Crystal  Symmetry  System  Functional  Result
HfNbWC3  P3m1  -  DFT-PBEsol  electronic DOS in a window of about ±0.4 eV centered on the Fermi energy 0.344 states/eV per atom
RuCoCu  P-3m1  (10-10) surface, 4.5 Å film  DFT-PBEsol  net magnetic moment μ 0.46 Bohr magnetons per atom